crystal  case  theory  remark  lower bound on the orders of magnitude by which uptake is faster on W(110) than on Si₃N₄ at 150 °C  upper limit of the log10 uptake-rate ratio W(110)/Si₃N₄ at 150 °C
W(110) (bare) against a-Si₃N₄ terminated by NH₂ at 4.3 per nm² and NH at 4.3 per nm²  initial uptake of Hf(NO3)4 after the inhibitor acetic acid (100 Pa; a layer with a one-molecule gap in each cell wherever it stays), precursor supplied at 10 Pa  transition-state theory on optB88-vdW//r2SCAN+rVV10 (no better than guessing on published processes)  r2SCAN+rVV10 missed its lab check on sticking probabilities; first steps on ideal surfaces, not a film's selectivity; one patch of a glass that a learned potential made; the limits are for a further step that takes 1 s or no time; the slab has a lower form; this approach missed its lab check on selectivity; uptake on W(110) is rough  0.0  5.1